First-principles data

## amorphous Ga-Zn-O with Ga:Zn = 5:1, Ga atom (bonded to 5 O; 3.97 Å from the defect) at interstitial H (charge -1; as a hydroxyl; nearest metals Ga at 2.4 Å, Ga at 2.5 Å, Ga at 2.6 Å, Ga at 3.1 Å and Ga at 3.2 Å)
HSE06 on r2SCAN geometries results
remark: such values missed their lab check; a learned potential made the glass; metals trap two of the electrons; includes a lasting rearrangement of the glass
C_Q (e²qQ/h) of ⁷¹Ga: 12.2 MHz

## amorphous In-Ga-O with In:Ga = 1:5, Ga atom (bonded to 4 O; 2.77 Å from the defect) at interstitial H (charge +1; as a hydroxyl; nearest metals Ga at 2.3 Å, In at 2.4 Å, Ga at 2.5 Å, In at 2.7 Å and Ga at 2.8 Å)
r²SCAN results
remark: such values missed their lab check; a learned potential made the glass
C_Q (e²qQ/h) of ⁷¹Ga: 21.6 MHz
EFG tensor asymmetry: 0.58

## amorphous In-Ga-O with In:Ga = 1:2, Ga atom (bonded to 5 O at 1.88 to 2.02 Å) (the lower in coupling of 2 such), quenched sample no. 5, free of defects
r²SCAN results
remark: such values missed their lab check; a learned potential made the glass
C_Q (e²qQ/h) of ⁷¹Ga: -10.8 MHz
EFG tensor asymmetry: 0.76

## non-crystalline Ga₂O₃, Ga atom (bonded to 4 O; 3.55 Å from the defect) at interstitial H (charge -1; as H on metal; nearest metals Ga at 1.5 Å, Ga at 2.5 Å, Ga at 2.8 Å, Ga at 3.2 Å and Ga at 3.4 Å)
HSE06 on r2SCAN geometries results
remark: such values missed their lab check; a learned potential made the glass; usually not the lowest form at this charge
C_Q (e²qQ/h) of ⁷¹Ga: -5.9 MHz

## amorphous Ga-Zn-O with Ga:Zn = 1:1, Ga atom (bonded to 4 O; 3.80 Å from the defect) at an O vacancy with one H 3.9 Å away (charge -1; as H on metal; the missing O was bonded to 3 Ga; the metals nearest to the vacant site are Ga at 1.3 Å, Ga at 1.5 Å, Zn at 1.8 Å, Zn at 3.2 Å and Zn at 3.3 Å)
HSE06 on r2SCAN geometries results
remark: such values missed their lab check; a learned potential made the glass; metals trap two of the electrons
C_Q (e²qQ/h) of ⁷¹Ga: 19.2 MHz

## amorphous In-Ga-O with In:Ga = 2:1, Ga atom (bonded to 5 O at 1.87 to 2.13 Å), quenched sample no. 6, free of defects
HSE06 on r2SCAN geometries results
remark: such values missed their lab check; a learned potential made the glass; the sign means little, as η is near 1
C_Q (e²qQ/h) of ⁷¹Ga: -18.9 MHz

## amorphous mixed oxide of indium, gallium and zinc in the atomic proportions 1:3:6, Ga atom (bonded to 4 O; 3.28 Å from the defect) at an O vacancy holding one H (charge +1; as H on metal; the missing O was bonded to 2 Ga and 2 Zn; nearest metals Zn at 1.8 Å, Ga at 1.9 Å, Ga at 2.4 Å, Zn at 2.4 Å and Ga at 3.5 Å)
LAK on r2SCAN geometries results
remark: such values missed their lab check; a learned potential made the glass
C_Q (e²qQ/h) of ⁷¹Ga: -17.8 MHz

## amorphous mixed oxide of indium, gallium and zinc in the atomic proportions 3:2:1, Ga atom (bonded to 5 O; to 4 O without the defect; 2.67 Å from the defect) at an O vacancy (charge +2; the missing O was bonded to 1 In, 2 Ga and 1 Zn; nearest metals In at 2.3 Å, Zn at 2.4 Å, Ga at 2.6 Å, Ga at 2.7 Å and Ga at 3.1 Å)
LAK on r2SCAN geometries results
remark: such values missed their lab check; a learned potential made the glass
C_Q (e²qQ/h) of ⁷¹Ga: 20.8 MHz